DFT results

(0001) surface of GaN with hydrogen coverage outside the reaction site and a single indium atom in the nearest like top-layer position not bonded to that site, reaction CH3* + H* → CH4(g) (recombinative desorption) at two neighbouring top atoms (Ga-CH3 and Ga-H), θ_H = 0.75 ML, cell area 1.05 nm² by rev-vdW-DF2//r²SCAN+rVV10 (remark: not checked against measurements) → reaction energy ΔE<sub>r</sub> to the isolated products 1.92 eV, reaction energy ΔE before by-product desorption, products adsorbed 1.73 eV, energy needed to release the adsorbed product into the gas phase 0.19 eV
surface reaction cyclo[CH<sub>2</sub>CH<sub>2</sub>CH<sub>2</sub>CH<sub>2</sub>CH<sub>2</sub>CH<sub>2</sub>CH<sub>2</sub>CH]* → cyclo[CH<sub>2</sub>CH<sub>2</sub>CH<sub>2</sub>CH<sub>2</sub>CH<sub>2</sub>CH<sub>2</sub>CHCH]* + H* on a θ-CuAl<sub>2</sub>(001) surface terminated by Al by rev-vdW-DF2 (remark: not checked against measurements) → Δ<sub>r</sub>E for separately adsorbed species 0.20 eV
the reaction Al(N(CH3)3)* → Al* + N(CH3)3* on Co(0001) by RPBE//rev-vdW-DF2 (remark: this method puts whole depositions too far uphill) → Δ<sub>r</sub>E for separately adsorbed species 0.89 eV
otherwise H-terminated 4H-SiC(000-1), reaction SiH3* + H* → SiH2* + H2(g) (elimination from an adsorbed fragment; the group's H leaves with the other site's H) at two neighbouring top atoms (C-SiH3 and C-H), lateral cell size 0.98 nm² by rev-vdW-DF2//r²SCAN+rVV10 (remark: not checked against measurements) → reaction energy ΔE with the products at infinite separation 1.84 eV, reaction energy (to the adsorbed products, before desorption) 1.77 eV, energy change on desorption of the product molecule (adsorbed → gas) 0.07 eV
reaction Ni(CH2CHCH2)(Cp)* → Ni(Cp)* + CH2CHCH2* on Al/Ni-terminated NiAl(110) by r²SCAN+rVV10//rev-vdW-DF2 (remark: this method puts whole depositions too far uphill) → Δ<sub>r</sub>E for separately adsorbed species -1.49 eV
reaction Si2H6* → 2 SiH3* on Si-terminated C49-TiSi2(021) (axes a < c < b) by optB88-vdW//rev-vdW-DF2 (remark: not checked against measurements) → Δ<sub>r</sub>E for separately adsorbed species -1.55 eV
amorphous HfO2 with 6.7 OH per nm², reaction O-H* + HfCp2Me2 → O-Hf(C5H5)Me2* + CpH (HfCp2Me2 = bis(cyclopentadienyl)dimethylhafnium) at a full inhibitor layer of butanethiol (bound by BuSH + OH* → C4H9S* + H2O; 3.3 per nm²), 1.19 nm² cell by HSE06-D3(BJ)//r²SCAN+rVV10 (remark: not checked against measurements; a surface atom is drawn up, over an unknown barrier; one patch of a glass that a learned potential made; the separated products may be too high) → reaction energy from the separated reactants to the separated products 0.83 eV
the reaction CH3CH(CH3)NCHCNC(CH3)CH3* → CH3CH(CH3)NCHCNC(CH2)CH3* + H* on Ni(111) by rev-vdW-DF2 (remark: not checked against measurements) → Δ<sub>r</sub>E for separately adsorbed species 0.05 eV
AlN(0001) surface terminated by NH<sub>2</sub> on three quarters of the top Al and by NH<sub>3</sub> on the remaining quarter, reaction Mo(C6H6)2 → Mo(C6H6)* + C6H6, slab cell with a surface area of 1.00 nm² by HSE06-D3(BJ)//r²SCAN+rVV10 (remark: not checked against measurements; a structure isn't fully relaxed; its electronic state is in doubt; the polar slab has an unscreened field) → reaction energy from the separated reactants to the separated products 0.94 eV
the reaction Al(C2H5)Cl* → AlCl* + C2H5* on Al-terminated RuAl(100) by optB88-vdW//rev-vdW-DF2 (remark: this method puts whole depositions too far uphill) → Δ<sub>r</sub>E for separately adsorbed species 0.25 eV
reaction Ta(N(CH3)2)2N* → Ta(N(CH3)2)N* + N(CH3)2* on N-terminated ε-TaN(10-11) by RPBE//rev-vdW-DF2 (remark: this method puts whole depositions too far uphill) → Δ<sub>r</sub>E for separately adsorbed species 0.16 eV
surface decomposition of Al(CH<sub>3</sub>)ClI* to Al(CH<sub>3</sub>)Cl* + I* on the Al termination of Al<sub>3</sub>Ta(110) by r²SCAN+rVV10//rev-vdW-DF2 (remark: this method puts whole depositions too far uphill) → Δ<sub>r</sub>E for separately adsorbed species 0.34 eV
Rh(C2H5)Cl2* + H* → RhCl2* + C2H6* on RhAl(110) (Al/Rh termination) by optB88-vdW//rev-vdW-DF2 (remark: this method puts whole depositions too far uphill) → Δ<sub>r</sub>E for separately adsorbed species -0.47 eV
reaction Ti(CH3CH(CH3)O)3(NH)* → Ti(CH3CH(CH3)OH)(CH3CH(CH3)O)2N* on N/Ti-terminated TiN(100) by RPBE//rev-vdW-DF2 (remark: this method puts whole depositions too far uphill) → Δ<sub>r</sub>E for separately adsorbed species 1.20 eV
bond scission in adsorbed AlH(N(CH<sub>3</sub>)<sub>3</sub>) giving the adsorbates Al(N(CH<sub>3</sub>)<sub>3</sub>) and H on Al<sub>3</sub>Sc(111) with mixed Al/Sc termination by optB88-vdW//rev-vdW-DF2 (remark: this method puts whole depositions too far uphill) → Δ<sub>r</sub>E for separately adsorbed species -0.26 eV
reaction Mo(CH3NCH2)(N(CH3)2)3* → Mo(N(CH3)2)3* + CH3NCH2* on Mo(111) by rev-vdW-DF2 (remark: this method puts whole depositions too far uphill) → Δ<sub>r</sub>E for separately adsorbed species -2.35 eV
clean Si(001)-2×1, reaction GeCl2(g) → GeCl2* (addition to dangling bonds; the Ge atom bridges the two sites) at the two atoms of one dimer (bare Ge and bare Ge), 2.36 nm² cell by HSE06-D3(BJ)//r²SCAN+rVV10 (remark: not checked against measurements) → energy of the product relative to the separated reactants -1.39 eV
reaction SiCl* → Cl* + Si* on Sc/Si-terminated ScSi(010) (axes c < a < b) by optB88-vdW//rev-vdW-DF2 (remark: not checked against measurements; a bond is so stretched that an adsorbate may be little more than its pieces; the program warned about an electronic state) → Δ<sub>r</sub>E for separately adsorbed species -1.19 eV
CH<sub>2</sub>C(ads) → CHC(ads) + H(ads) on Ni-terminated δ-Ni<sub>2</sub>Si(100) (axes b < a < c) by rev-vdW-DF2 (remark: not checked against measurements) → Δ<sub>r</sub>E for separately adsorbed species 0.62 eV
hydroxylated (101) face of α-cristobalite (SiO<sub>2</sub>) bearing 4.9 Q³ silanols per nm², etch step (*O)Si(CH3)3 + HF(g) + NH3(g) → *OH + NH3(g) + SiF(CH3)3(g) (HF breaking the last Si-O back bond, with NH3 as the proton's relay), 1.63 nm² slab model by r²SCAN+rVV10 (remark: not checked against measurements; other bonds change too) → reaction energy from separated reactants to separated products -0.08 eV, energy change on forming the adsorbed products from the separated reactants -1.29 eV, combined desorption energy of the two volatile products 1.21 eV
the reaction CoCp(CO)2* + H* → Co(CO)2* + CpH* on Al/Co-terminated CoAl(110) by RPBE//rev-vdW-DF2 (remark: this method puts whole depositions too far uphill; the program warned about an electronic state) → Δ<sub>r</sub>E for separately adsorbed species 0.22 eV
reaction NbCp(CO)3* → Nb(CO)3* + (Cp)* on Si-terminated NbSi2(10-12) by r²SCAN+rVV10//rev-vdW-DF2 (remark: this method puts whole depositions too far uphill; the surface itself rearranges) → Δ<sub>r</sub>E for separately adsorbed species 0.45 eV
the reaction Mo((CH3)3CN)2(N(CH3)2)(NH3)* → Mo((CH3)3CN)2(N(CH3)2)* + NH3* on Mo/N-terminated β-Mo2N(001) by r²SCAN+rVV10//rev-vdW-DF2 (remark: this method puts whole depositions too far uphill; the program warned about an electronic state) → Δ<sub>r</sub>E for separately adsorbed species -0.64 eV
the reaction SiBrCl3* → SiBrCl2* + Cl* on Si-terminated Mo3Si(110) by rev-vdW-DF2 (remark: not checked against measurements; an adsorbed state has a lower form, perhaps behind a barrier) → Δ<sub>r</sub>E for separately adsorbed species -1.30 eV
mono-H-terminated Si(111), one H per top-layer Si, etch step (*Si)3SiH + Br2(g) → (*Si)2SiHBr + *SiBr (Br2 breaking the Si-Si back bond), A = 1.15 nm² per surface cell by RPBE//r²SCAN+rVV10 (remark: not checked against measurements; a ligand bridges two atoms, which the equation doesn't show; other bonds change too) → E(product) − E(separated reactants) 0.92 eV
surface decomposition of CH<sub>3</sub>NH* to CH<sub>3</sub>N* + H* on the Si termination of TaSi<sub>2</sub>(10-12) by r²SCAN+rVV10//rev-vdW-DF2 (remark: not checked against measurements) → Δ<sub>r</sub>E for separately adsorbed species -0.17 eV
loss of one Cl atom from adsorbed SiCl<sub>3</sub>CH<sub>3</sub> to the surface, forming SiCl<sub>2</sub>CH<sub>3</sub>* and Cl*, on Si-terminated MoSi<sub>2</sub>(112) in the tetragonal phase by optB88-vdW//rev-vdW-DF2 (remark: not checked against measurements) → Δ<sub>r</sub>E for separately adsorbed species -1.27 eV
clean Cu(111), reaction Ru(tmm)(CO)3 → Ru(tmm)(CO)2* + CO* (Ru(tmm)(CO)3 = tricarbonyl(trimethylenemethane)ruthenium) at a full inhibitor layer of butylphosphonic acid (bound by BuPO3H2 → PC4H10O3* + ½ H2; 5.4 per nm²), slab cell with a surface area of 1.48 nm² by optB88-vdW//r²SCAN+rVV10 (remark: not checked against measurements; a product has no bond to the surface, and might desorb; a surface atom is drawn up, over an unknown barrier; the inhibitors move aside, over an unknown barrier) → adsorbed-product state energy with respect to the isolated reactants 1.95 eV
HCOOH* → CHOH* + O* on Ru(0001) precovered with 9.8 CO/nm², lateral cell area: 1.02 nm² by optB88-vdW//rev-vdW-DF2 (remark: not checked against measurements) → Δ<sub>r</sub>E for separately adsorbed species 0.08 eV
the reaction O2* → 2 O* on Rh(111) precovered with 6.0 CO per nm², 1.01 nm² cell by optB88-vdW//rev-vdW-DF2 (remark: not checked against measurements) → Δ<sub>r</sub>E for separately adsorbed species -2.28 eV
the reaction cyclo[CCHCHCHCH]* → cyclo[CCCHCHCH]* + H* on Al-terminated γ-TiAl(110) by r²SCAN+rVV10//rev-vdW-DF2 (remark: not checked against measurements; the slab's lower magnetic state isn't used) → Δ<sub>r</sub>E for separately adsorbed species -1.14 eV
reaction Ir(MeCp)(cod)* → Ir(cyclo[CCH2CH2CHCHCH2CH2CH])(MeCp)* + H* on Ir(211), cod: 1,5-cyclooctadiene by rev-vdW-DF2 (remark: this method puts whole depositions too far uphill) → Δ<sub>r</sub>E for separately adsorbed species -1.44 eV